Calculated properties

The (11-20) surface plane of SrCaNI (R-3m) (7.7 Å thick) was studied in HISS, where its computed smallest direct gap equals 2.246 eV.
Within PBEsol, the (11-20) surface plane of HgAsP (P3m1) (5.2 Å thick) is found to have a mean distance to the nearest neighbour of 2.558 Å, a distance between the film's outermost nuclei of 3.659 Å and a shortest distance between two atoms of 2.217 Å.
The (100) surface plane of Ca2ZrO4 (Pbam) (8.5 Å thick) was studied in r2SCAN, where its electron affinity equals 3.00 eV.
Ti substituting for Zr in ZrRh3B (Pm-3m) (25% Ti) was studied in PBEsol, where its computed gap between filled and empty levels equals 0.000 eV.
Within r2SCAN, Fe4CoPd2Ni (P4mm) is found to have a net magnetic moment of 1.90 μB/atom.
Within SevenNet-0 (machine-learned potential), the (100) surface plane of Sr2CuFeO3S (P4/nmm) (5.8 Å thick) is found to have a surface energy of 0.72 J/m2.
Within PET-OMAD-S (machine-learned potential), a B(C) center (site 2 of 6) in Ta3TiV2C6 (P3m1) (sublattice concentration 1/24) is found to have a substitution energy of 0.63 eV.
Within TASK, a Bi(Sb) center (next to 3 Ga and 1 In) in InGa3PSb3 (Amm2) (sublattice concentration 1/12) is found to have a computed widest gap near the Fermi level of 0.569 eV and a computed gap between filled and empty levels of 0.569 eV.